Simulation summary

Compound; Space group; System; Functional; Remark; Result
CdBeS2; I-42d; -; r²SCAN; -; high-frequency dielectric constant ε_∞ (r2SCAN) 5.38
Ba3 O6 Sb2; P-1; -; HSE; -; theoretical direct band gap 3.81 eV
BaLaAlO4; P212121; -; HSE; -; theoretical direct band gap 6.12 eV
zinc-blende GaSb; F-43m; (110) surface; r²SCAN; on (110), C next to Ga, O to Ga and Sb; r²SCAN co-adsorption energy of adjacent CO2 fragments 0.97 eV